Computed values

| formula | space group | case | functional | remark | result |
|---|---|---|---|---|---|
| tellurium | R-3, no. 148 | - | r2SCAN with spin–orbit coupling | The undoped crystal's own electrons and holes change the coefficient by 10 μV/K or more up to 10¹⁸ per cm³ at 600 K and up to 10²⁰ at 900 K, and the second set's often at heavier doping and lower temperature too. Those values hang on the gap, and on giving electrons and holes the same relaxation time. r2SCAN usually makes a gap too narrow. HSE06 gives these bands a gap of 0.77 eV | undoped Seebeck coefficient at 300 K in the density-of-states scattering model -283 μV/K; undoped Seebeck coefficient at 600 K in the density-of-states scattering model -90 μV/K; undoped Seebeck coefficient at 900 K in the density-of-states scattering model -12 μV/K |
| Ag2HgGeTeS3 | Cm, no. 8 | CB electrons | HSE06 with spin–orbit coupling | - | (S²σ/τ)_max at T = 600 K subject to abs(S) ≥ 100 μV/K 4.1 ×10¹⁰ W/(m K² s); (S²σ/τ)_max at T = 900 K subject to abs(S) ≥ 100 μV/K 8.1 ×10¹⁰ W/(m K² s) |